Calculated properties

Calculations on a Pca2_1 ZrO2 (111) slab in vacuum (3 cation layers) (polar axis ∥ c, surface O-to-F exchange (2 F per O) at a coverage of 4 exchanged O per 46 Å² on each face) with r2SCAN+rVV10 (remark: not checked against measurements; it may have no barrier to the lower form; only metastable) yield a bulk-normalized polar displacement at the slab center (component along the bulk polarization) of 73 %, a magnitude of the in-plane relative cation–anion displacement in the middle of the slab of 0.185 Å and a mid-slab polar offset of cations from anions in the direction of the positive surface of 0.117 Å.
With r2SCAN+rVV10, we obtain for a Pca2_1 HfO2 (001) slab in vacuum (6 cation layers) (polar c axis, 1 O replaced by N on the positive surface and as many H⁺ adsorbed on the negative surface per 26 Å² cell) (remark: not checked against measurements) a bulk-normalized polar displacement at the slab center (component along the bulk polarization) of 110 %, a magnitude of the in-plane relative cation–anion displacement in the middle of the slab of 0.013 Å and a mid-slab polar offset of cations from anions in the direction of the positive surface of 0.317 Å.
With r2SCAN+rVV10, we obtain for a free-standing (110) film of 8 cation layers cut from polar orthorhombic (Pca21) Hf0.5Zr0.5O2 (polar axis c, Hf and Zr in alternate planes, at +1.5% biaxial strain, bare) (remark: not checked against measurements) a bulk-normalized polar displacement at the slab center (component along the bulk polarization) of 98 %, a magnitude of the in-plane relative cation–anion displacement in the middle of the slab of 0.269 Å and an out-of-plane polar displacement of cations relative to anions at the film centre (magnitude) of 0.000 Å.